DFT results

Formula; Symmetry; System; Method; Remark; Result
indium copper oxide (InCu7O4); C2/m; -; DFT-PBE; -; mean electron mass 0.21 electron masses
TiSi2C3; I-4m2; -; DFT (LDA); -; lowest optical phonon at the zone centre (negative if imaginary) 212.2 cm⁻¹
InAlNSb; R3m; -2.25% uniaxial strain along [1-100]; DFT-PBE; -; mean transverse strain 0.834 %
MnI2; C2/m; +2.4% uniaxial strain along [010]; rev-vdW-DF2; doubtful; mean electron mass 1.47 electron masses
L11 NiCu; R-3m; -; DFT-PBE; -; "density 8.939 g/cm³; mean distance to the nearest neighbour 2.516 Å; lattice constant a 2.516 Å; lattice constant c 12.43 Å; mean distance from the Ni site to its 12 nearest neighbours 2.523 Å"
Sn2HfRuO6; P4/mmm; -; DFT-PBEsol; -; volume 12.8 Å³ per atom
lanthanum iron antimonide (LaFe4Sb12); Im-3; +2.25% biaxial strain in the (111) plane, other dimensions held; MACE-MPA-0 (machine-learned potential); -; "energy relative to the unstrained cell 14.79 meV/atom; mean in-plane stress, positive in tension 4.309 GPa"
Al2NP; P3m1; -; PW91; doubtful: the k-mesh, or the interpolation on it, may be too coarse; lowest optical phonon at the zone centre (negative if imaginary) 147.6 cm⁻¹